Calculated properties

At the rev-vdW-DF2 level, an ordered monolayer of the carboxylic acid C11H5F17O2 (R-COOH → RCOO* + ½ H2, R = 1H,1H,2H,2H-perfluorodecyl) on bare Al(111) (2.9 molecules per nm², 1 per cell) shows a count of tail torsion angles in the gauche state of 0 per cell, an average number of bonds to the surface of 2 per molecule and a mean bonding distance between oxygen in the molecule and aluminum in the surface of 1.92 Å.
At the rev-vdW-DF2 level, an ordered monolayer of the thiol C18H38S (R-SH → RS* + ½ H2, R = octadecyl) on clean Ru(0001) (3.97 molecules per nm², 1 per cell) shows a count of tail torsion angles in the gauche state of 0 per cell, an average number of bonds to the surface of 2 per molecule and a mean bonding distance between sulfur in the molecule and ruthenium in the surface of 2.36 Å.
According to rev-vdW-DF2, an ordered monolayer of the alcohol C18H38O (R-OH → RO* + ½ H2, R = octadecyl) on clean Au(111) (5.49 molecules per nm², 2 per cell) (remark: without the herringbone reconstruction) has a count of tail torsion angles in the gauche state of 0 per cell, an average number of bonds to the surface of 2 per molecule and a mean bonding distance between oxygen in the molecule and gold in the surface of 2.27 Å.
According to rev-vdW-DF2, an ordered monolayer of the sulfonic acid C12H26O3S (R-SO3H → RSO3* + ½ H2, R = dodecyl) on clean Pt(111) (3.75 molecules per nm², 1 per cell) has a count of tail torsion angles in the gauche state of 0 per cell, an average number of bonds to the surface of 2 per molecule and a mean bonding distance between oxygen in the molecule and platinum in the surface of 2.14 Å.